{"compound": "Sn₂(OH)Cl₂F₃", "space_group": "C2/m, no. 12", "method": "r2SCAN+rVV10", "formation energy per atom [eV atom⁻¹]": -1.89}
{"compound": "Ca₄Ni₄CrO₃(PO₄)(P₂O₇)₃", "space_group": "P1, no. 1", "method": "r2SCAN+U", "formation energy per atom [eV atom⁻¹]": -2.52}
{"compound": "Mg₁₅V₂O₁₈", "space_group": "C2, no. 5", "method": "r2SCAN+U", "formation energy per atom [eV atom⁻¹]": -2.96}
{"compound": "Mg3VO4", "space_group": "P2/c", "method": "r2SCAN+U", "formation energy per atom [eV atom⁻¹]": -2.81}
{"compound": "Pd₅Pb₃", "space_group": "Pmmn, no. 59", "method": "DFT (r2SCAN)", "formation energy per atom [eV atom⁻¹]": -0.28}
{"compound": "Sr₂₃ThPoTe₇O₄₈", "space_group": "P1̄, no. 2", "method": "r2SCANh", "formation energy per atom [eV atom⁻¹]": -2.56}
{"compound": "Sr3Ga3Ge2TaO14", "space_group": "P321", "method": "DFT (r2SCAN)", "formation energy per atom [eV atom⁻¹]": -2.59}
{"compound": "SiC₃", "space_group": "I4̄2d, no. 122", "method": "r2SCAN+rVV10", "formation energy per atom [eV atom⁻¹]": 0.31}
{"compound": "SrNb₆O₁₆", "space_group": "Amm2, no. 38", "method": "DFT (r2SCAN)", "formation energy per atom [eV atom⁻¹]": -2.97}
{"compound": "Ba₆ZnSnO₂", "space_group": "Imm2, no. 44", "method": "DFT (r2SCAN)", "formation energy per atom [eV atom⁻¹]": -1.38}
{"compound": "Hf₃Co₂CuInSb₂", "space_group": "Imm2, no. 44", "method": "DFT (r2SCAN)", "formation energy per atom [eV atom⁻¹]": -0.51}
{"compound": "Zr₃₂C₃₁", "space_group": "Pm3̄m, no. 221", "method": "DFT (r2SCAN)", "formation energy per atom [eV atom⁻¹]": -1.00}
{"compound": "Sr₄CuO₆", "space_group": "C2/c, no. 15", "method": "DFT (r2SCAN)", "formation energy per atom [eV atom⁻¹]": -2.32}
{"compound": "MoNi₁₂Zn₃", "space_group": "P4/mmm, no. 123", "method": "DFT (r2SCAN)", "formation energy per atom [eV atom⁻¹]": -0.10}
{"compound": "Ag3Zn", "space_group": "Pm-3m", "method": "DFT (r2SCAN)", "formation energy per atom [eV atom⁻¹]": -0.01}
{"compound": "Zr₁₈Sn₆Si₃O", "space_group": "Amm2, no. 38", "system": "ISPIN = 1", "method": "DFT (r2SCAN)", "formation energy per atom [eV atom⁻¹]": -0.81}